Calculated properties

Crystal, Symmetry, Case, Theory, Result
WFe3Si2, #123, at 3 gigapascals, DFT (PBEsol), DOS within ~0.2 eV of E_F 0.543 states/eV per atom
ScPd2Cd, #225, -, TM, DOS within ~0.2 eV of E_F 0.583 states/eV per atom; avg. Fermi velocity v_F 6.210 10⁵ m/s